DFT results

Q: What does DFT-HSE06 give for Al on Ge's site next to S on Ge's site in diamond-cubic Ge [Fd-3m] (at the measured lattice, charge 0, spin 1/2, about C3v symmetry, nucleus: Ge with 4 Ge at 2.45 to 2.46 Å, 9.78 Å from the atom with the most spin, mean of 3 alike) (remark: the cell is far too small for this state; sensitive to the k-mesh; rough, as it's sensitive to the k-mesh; the isotropic part lacks core polarization)?
A: The a_iso(⁷³Ge) is -5.72 MHz and the anisotropic ⁷³Ge hyperfine coupling constant b (A∥ = a + 2b) is -0.09 MHz.

Q: What does DFT-HSE06 give for the Rh_Ge defect in rutile germanium(IV) oxide (charge +1, spin 1, about D2h symmetry, nucleus: Ge with 6 O at 1.85 to 1.90 Å, 3.47 Å from the atom with the most spin, mean of 4 alike) (remark: the isotropic part lacks core polarization)?
A: The a_iso(⁷³Ge) is 1.15 MHz and the anisotropic ⁷³Ge hyperfine coupling constant b (A∥ = a + 2b) is -0.08 MHz.